Calculations on a Ga atom (with a share of the trapped electrons; neighbours O at 1.86, 1.93 and 1.97 Å; nearest metal In at 2.60 Å; 2.41 Å from the defect) at an O vacancy holding one H (charge -1; as H on metal; the missing O was bonded to 1 In, 1 Ga and 2 Zn; nearest metals Ga at 1.9 Å, Zn at 2.1 Å, In at 2.3 Å, Ga at 2.4 Å and Zn at 2.5 Å) in melt-quenched amorphous InGaZnO₄ (quench rate 270 K/ps) with r2SCAN (remark: a learned potential made the glass; metals trap two of the electrons, and in HSE06 such forms are almost never as stable as charge +1) yield a gain of s electrons in the atom's sphere (relative to the same atom without the defect) of 0.11.